Simulation summary

formula; space group; system; method; remark; result
YMoN3; C2/c; (001) surface, 8.6 Å film; r2SCAN; -; calculated bandgap 1.7 eV
TaFeGe; P6₃mc; (112̄0) facet, film thickness 6.1 Å; HSE06; -; calculated bandgap 0.0 eV
AuCu₄Mg₂Zn₂; Imm2; -; WC; doubtful: it includes the strain energy of another functional's geometry; mixing enthalpy with respect to I4/mmm AuCu₄Zn₄ and I4/mmm AuCu₄Mg₄ -16.19 meV atom⁻¹
ZrCo₃B₂; R3̄m; -; MS0; -; mean density of states in a window of roughly ±0.4 eV centred on EF 0.477 states/eV per atom
CaSnF₆; Fm3̄m; substitutional Ga on the Sn site, 1 out of 4; BEEF-vdW; -; "total magnetization of the cell 1 Bohr magnetons; largest single-site spin moment (m_max) 0.143 Bohr magnetons"
Hf₂S; P6₃/mmc; (112̄0) facet, film thickness 8.4 Å; PET-OMat-S (machine-learned potential); -; specific surface energy 1.7 J/m²
CrNi₄; I4/m; (110) facet, film thickness 11.7 Å; optB88-vdW; -; calculated bandgap 0.0 eV
Y₃Sb₂Se; P3̄m1; -; PET-OMAD-S (machine-learned potential); -; atomic volume 27 Å3/atom